| compound | space group | case | functional | remark | isotropic ²⁷Al HFCC [MHz] | axial part b of the aluminum-27 hyperfine interaction (A∥ = A_iso + 2b) [MHz] |
|---|---|---|---|---|---|---|
| α-Al2O3 | R-3c | Rh on Al's site, charge -1, spin 1/2, about C1 symmetry, nucleus: Al with 6 O at 1.82 to 2.03 Å, 2.76 Å from the atom with the most spin | PBEsol on HSE06 geometries | the isotropic part lacks core polarization | -4.15 | 0.75 |
| wurtzite AlN | P63mc | Ti on Al's site next to Y on Al's site, charge -1, spin 1, about Cs symmetry, nucleus: Al with 4 N at 1.81 to 1.92 Å, 3.32 Å from the atom with the most spin, mean of 2 alike | r2SCAN on HSE06 geometries | the isotropic part lacks core polarization | 10.1 | 0.65 |